{"compound": "ordered Hf0.5Zr0.5N", "space_group": "#123", "system": "spin-orbit: if heavy", "method": "Eliashberg theory (on r2SCAN's linear response, with PBEsol's spin-orbit correction)", "clean-limit coherence length (r2SCAN, with any SOC correction) [nm]": 57, "relative spread of the superconducting gap over the Fermi surface (r2SCAN, with any SOC correction) [%]": 47, "r2SCAN λ⟨ω²⟩ with spin-orbit correction where applied [meV²]": 1201}
{"compound": "YCu2Zn", "space_group": "#194", "system": "(10-12) facet", "method": "r²SCAN", "surface energy per unit area [J/m^2]": 1.4}
{"compound": "NaInSn", "space_group": "P63mc", "method": "r²SCAN", "magnetic moment per atom [Bohr magnetons per atom]": 0.0}
{"compound": "TaOBr2", "space_group": "#12", "method": "HSE06", "calculated bandgap [eV]": 0.0}
{"compound": "Ni3C", "space_group": "R-3c", "method": "r²SCAN", "G [GPa]": 71, "Young's modulus E [GPa]": 193}
{"compound": "(ClF2)(AsF6)", "space_group": "C2/c", "method": "BSE on r2SCAN", "Cl K-edge linear dichroism [Mb]": 2.06, "redshift of the first chlorine K-edge peak from the conduction band onset by the Bethe-Salpeter equation [eV]": 6.9}
{"compound": "Mg3HfTaN5", "space_group": "P-1", "method": "HSEsol", "calculated direct band gap [eV]": 2.28, "theoretical density [g/cm^3]": 7.98, "energy relative to the most stable decomposition products [meV/atom]": 16}
{"compound": "Ca3YO4", "space_group": "#139", "method": "PBEsol", "G [GPa]": 87, "Young's modulus E [GPa]": 213}
{"compound": "NaMgPdAgBiSb", "space_group": "#160", "method": "r2SCAN+rVV10, from the optical spectrum", "intraband plasma frequency [eV]": 5.13}
{"compound": "Dy2YPbB", "space_group": "P4/mmm", "system": "(001) surface", "method": "r²SCAN", "surface energy per unit area [J/m^2]": 1.1}
{"compound": "Ga2Si3Se2", "space_group": "#164", "method": "r2SCAN+rVV10", "cell volume per atom [Å³/atom]": 23}
{"compound": "Mo2C8O2NCl4", "space_group": "#65", "method": "r2SCAN+rVV10", "remark": "the magnetic order is undecided", "max. atomic moment [μ_B]": 0.08, "magnetization [T]": 0.01, "absolute value of the spin polarization at E_F [%]": 1, "energy of the lowest non-ferromagnetic order relative to the ferromagnetic state [meV per magnetic atom]": 3}
{"compound": "HgGa2S2", "space_group": "#187", "method": "HSE06", "calculated bandgap [eV]": 1.4}
{"compound": "CsAlSb4", "space_group": "#62", "method": "r2SCAN+rVV10", "cell volume per atom [Å³/atom]": 36}
{"compound": "Sm2Zr3O9", "space_group": "#2", "system": "spin polarisation off", "method": "r²SCAN", "formation energy per atom [eV atom⁻¹]": -3.8}
{"compound": "Hf8C3N4", "space_group": "C2/m", "method": "r²SCAN", "G [GPa]": 174, "Young's modulus E [GPa]": 421}